DFT results

When the (001) surface of YMoN3 (Pna21) is calculated with r²SCAN+rVV10 (remark: may be polar), the surface energy per unit area is 1.95 J/m2. When a (110) slab of Tl2CdSnS4 (I-42m, #121) is calculated with r²SCAN+rVV10, the surface energy per unit area is 0.30 J/m2. When a (21-31) slab of Y6WO12 (R-3, #148) is calculated with r²SCAN, the surface energy per unit area is 1.04 J/m2. We ran r²SCAN on the (101) surface of BiNbO4 (Pnna) and found that its surface energy per unit area is 0.71 J/m2. We ran r²SCAN+rVV10 on a (-111) slab of BiInTa2O8 (P-1, #2) and found that its surface energy per unit area is 1.27 J/m2. When a (201) slab of Ti3Si (P42/n, #86) is calculated with GGA-PBEsol, the surface energy per unit area is 2.27 J/m2. We ran r²SCAN on the (10-11) surface of Mn2ScO6 (P-31m) and found that its surface energy per unit area is 0.91 J/m2. We ran r²SCAN on a (101) slab of Li2SnTeO6 (Pnn2, #34) (remark: may be polar) and found that its surface energy per unit area is 1.13 J/m2. We ran r²SCAN on a (10-10) slab of Mn3Co4Ge (R-3m, #166) and found that its surface energy per unit area is 2.41 J/m2. When a (001) slab of CuCdAuSiTe4 (I-4, #82) is calculated with r²SCAN+rVV10, the surface energy per unit area is 0.47 J/m2. When the (01-15) surface of TaNb2C2 (R-3m) is calculated with r²SCAN, the surface energy per unit area is 2.12 J/m2. When the (20-1) surface of HgGa2Se3 (P21/m) is calculated with r²SCAN, the surface energy per unit area is 0.15 J/m2. We ran r²SCAN+rVV10 on the (001) surface of Zn2SiSe4 (I-4) and found that its surface energy per unit area is 0.63 J/m2. When a (001) slab of Zr3SiO8 (I-42m, #121) is calculated with r²SCAN, the surface energy per unit area is 1.39 J/m2. We ran r²SCAN on a (011) slab of LiInSnO4 (Imma, #74) and found that its surface energy per unit area is 1.45 J/m2. We ran r²SCAN on a (10-10) slab of LaCo2Ga9 (P6/mmm, #191) (non-spin-polarized) and found that its surface energy per unit area is 1.01 J/m2.